Al₇BiAg₁₆B₈Se₃₂ in P1 / r2SCANh / formation energy from the elements: -0.42 eV per atom